{"formula": "orthorhombic Pb2Mn7O9", "sg": "Immm", "xc": "r2SCAN+U", "remark": "the magnetic order is undecided", "largest site-resolved magnetic moment [μ_B]": 4.14, "magnetisation μ_0M [T]": 0.22, "magnitude of the spin polarization at the Fermi level [%]": 10, "ferromagnetic stabilization energy relative to the lowest competing magnetic order [meV per magnetic atom]": -40}
{"formula": "hexagonal TaCoB", "sg": "P-62m", "xc": "PBE", "largest site-resolved magnetic moment [μ_B]": 0.74, "magnetisation μ_0M [T]": 0.00, "magnitude of the spin polarization at the Fermi level [%]": 0.0, "ferromagnetic stabilization energy relative to the lowest competing magnetic order [meV per magnetic atom]": -15}